DFT results

tetragonal Al₂Co₃Fe in No. 123, (110) surface plane / PET-MAD / adsorption energy of intact N₂ from a machine-learned potential, with geometries optimized by the same potential: -0.91 eV